r2SCAN predicts that orthorhombic Sc<sub>3</sub>Fe (space group Cmcm) has a spectral width of the hyperbolic region of 0.00 eV, a C* of 2, a CIELAB lightness of 79, a CIELAB a* of 0.00, a CIELAB b* of 2 and a lowest principal plasma energy of 1.27 eV. r2SCAN gives rhombohedral Cu<sub>3</sub>Cr<sub>3</sub>Te<sub>8</sub> (space group R-3m) a spectral width of the hyperbolic region of 0.00 eV, a C* of 2, a CIELAB lightness of 68, a CIELAB a* of 0.00, a CIELAB b* of -2 and a lowest principal plasma energy of 1.47 eV. r2SCAN gives TbWC2 (space group Pnma) a spectral width of the hyperbolic region of 0.00 eV, a C* of 3, a CIELAB lightness of 73.9, a CIELAB a* of 1, a CIELAB b* of 3 and a lowest principal plasma energy of 2.46 eV. r2SCAN predicts that orthorhombic Ho<sub>5</sub>Tl<sub>2</sub>Sb<sub>2</sub> (space group Cmce) has a spectral width of the hyperbolic region of 0.00 eV, a C* of 3, a CIELAB lightness of 68, a CIELAB a* of 2, a CIELAB b* of -1 and a lowest principal plasma energy of 1.40 eV. r2SCAN gives rhombohedral SnAsTe<sub>3</sub> (space group R3m) a spectral width of the hyperbolic region of 0.00 eV, a C* of 5, a CIELAB lightness of 87, a CIELAB a* of -2, a CIELAB b* of -5 and a lowest principal plasma energy of 4.22 eV. r2SCAN gives hexagonal NdMgGa (space group P-62m) a spectral width of the hyperbolic region of 0.00 eV, a C* of 8, a CIELAB lightness of 82, a CIELAB a* of -4, a CIELAB b* of 7 and a solar absorptance α<sub>s</sub> (flat surface) of 41 %. r2SCAN predicts that rhombohedral NiTa<sub>8</sub>C<sub>4</sub>S<sub>8</sub> (space group R-3m) has a spectral width of the hyperbolic region of 0.75 eV, a C* of 8, a CIELAB lightness of 62.2, a CIELAB a* of -4, a CIELAB b* of -6 and a lowest principal plasma energy of 1.09 eV. r2SCAN gives orthorhombic Sc<sub>2</sub>ZnN (space group Cmcm) a spectral width of the hyperbolic region of 0.00 eV, a C* of 4, a CIELAB lightness of 72, a CIELAB a* of 4, a CIELAB b* of 2 and a lowest principal plasma energy of 1.37 eV. r2SCAN gives orthorhombic PaMg<sub>2</sub>Rh<sub>3</sub> (space group Cmmm) a spectral width of the hyperbolic region of 0.00 eV, a C* of 4, a CIELAB lightness of 78, a CIELAB a* of 2, a CIELAB b* of 3 and a lowest principal plasma energy of 2.84 eV. r2SCAN predicts that Sc7Sn3N2 (space group I4/mmm) has a spectral width of the hyperbolic region of 0.00 eV, a C* of 4, a CIELAB lightness of 72.2, a CIELAB a* of 1, a CIELAB b* of 4 and a lowest principal plasma energy of 1.47 eV. r2SCAN predicts that hexagonal TiMnSn<sub>4</sub> (space group P6<sub>2</sub>22) has a spectral width of the hyperbolic region of 0.00 eV, a C* of 3, a CIELAB lightness of 79.5, a CIELAB a* of 2, a CIELAB b* of 1 and a lowest principal plasma energy of 2.47 eV. r2SCAN predicts that orthorhombic VAl (space group Cmmm) has a spectral width of the hyperbolic region of 0.00 eV, a C* of 1, a CIELAB lightness of 78, a CIELAB a* of -1, a CIELAB b* of 1 and a lowest principal plasma energy of 2.50 eV.